{"formula": "α-cristobalite SiO2(101) with 4.9 single silanols per nm²", "case": "band of the symmetric B-O stretch of OH bonded to B (mixed with the Si-O stretch of O bonded to B and Si; motion of the slab's own bonds; one mode per cell) at the reacting site before the step B-O-H* + Hf(NMe2)4 → B-O-Hf(NMe2)3* + HNMe2 (earlier: BCl3 binds at O-H and loses Cl as HCl, then H2O replaces the grafted group's Cl with OH, releasing HCl (twice)), 1.6 nm² cell", "xc": "rev-vdW-DF2", "average interatomic distance in the bonds that stretch [Å]": 1.380}